L12 NbRu$_3$
functional: LDA
density of states within about 0.2 eV of the Fermi level: 1.153 states/eV per atom
mean Fermi velocity: 4.748 10⁵ m/s

EuSnN$_2$ (P3m1, no. 156), -3% (10-10) biaxial strain
functional: GGA-PBE
density of states within about 0.2 eV of the Fermi level: 1.089 states/eV per atom
mean Fermi velocity: 0.922 10⁵ m/s
spin polarisation near the Fermi level: 85.52 %
largest spin moment on one atom: 6.313 μB
energy relative to the unstrained cell: 10.55 meV/atom
mean in-plane stress, positive in tension: -3.031 GPa

TiWRuCu (P4mm, no. 99), lattice parameters set to TiWAgCu values
functional: LDA
density of states within about 0.2 eV of the Fermi level: 0.737 states/eV per atom
mean Fermi velocity: 3.161 10⁵ m/s

Zn3TlPAs2 (P-6m2), -1% biaxial strain in the (0001) plane
functional: optB88-vdW
density of states within about 0.2 eV of the Fermi level: 0.413 states/eV per atom
energy relative to the unstrained cell: 1.154 meV/atom
mean in-plane stress, positive in tension: -1.243 GPa

NbW3 (Pm-3m)
functional: LDA
density of states within about 0.2 eV of the Fermi level: 1.421 states/eV per atom
mean Fermi velocity: 3.545 10⁵ m/s

NiRu (P4/mmm)
functional: AM05+SOC
density of states within about 0.2 eV of the Fermi level: 1.361 states/eV per atom

TaSiC$_2$ (P3m1, no. 156)
functional: GGA-PBEsol
density of states within about 0.2 eV of the Fermi level: 0.484 states/eV per atom
mean Fermi velocity: 3.344 10⁵ m/s

ErGa$_3$ (Pm-3m, no. 221)
functional: AM05+U
density of states within about 0.2 eV of the Fermi level: 0.480 states/eV per atom
mean Fermi velocity: 6.457 10⁵ m/s
spin polarisation near the Fermi level: -21.51 %
largest spin moment on one atom: 2.977 μB

Ag$_3$Cu$_3$Sn$_2$ (Pm, no. 6), -1% (001) biaxial strain
functional: GGA-PBEsol
density of states within about 0.2 eV of the Fermi level: 0.251 states/eV per atom
energy relative to the unstrained cell: 1.300 meV/atom
mean in-plane stress, positive in tension: -1.266 GPa

CoPdNi$_2$ (Pmm2, no. 25), +1.2% (010) biaxial strain
functional: GGA-PBEsol
density of states within about 0.2 eV of the Fermi level: 1.443 states/eV per atom
mean Fermi velocity: 2.069 10⁵ m/s
spin polarisation near the Fermi level: -78.47 %
largest spin moment on one atom: 1.818 μB
energy relative to the unstrained cell: 3.716 meV/atom
mean in-plane stress, positive in tension: 4.138 GPa

TiHfCN (R3m, no. 160)
functional: TPSS
density of states within about 0.2 eV of the Fermi level: 0.289 states/eV per atom
mean Fermi velocity: 6.750 10⁵ m/s

hexagonal BaVSe3 (P63/mmc), no spin
functional: MS2
density of states within about 0.2 eV of the Fermi level: 0.586 states/eV per atom

NbWS4 (Cm), +1.8% shear strain between [001] and [010]
functional: PBE+D3(BJ)
density of states within about 0.2 eV of the Fermi level: 0.449 states/eV per atom
energy relative to the unstrained cell: 1.496 meV/atom
shear stress: 1.493 GPa

LaZrBr$_2$, freestanding sheet
functional: r²SCAN
density of states within about 0.2 eV of the Fermi level: 1.062 states/eV per atom

NiMo (P-6m2, no. 187), lattice parameters set to NiFe values
functional: GGA-PBEsol
remark: doubtful
density of states within about 0.2 eV of the Fermi level: 0.714 states/eV per atom

Ta$_3$SiC$_4$ (P-43m, no. 215)
functional: r²SCAN
density of states within about 0.2 eV of the Fermi level: 0.477 states/eV per atom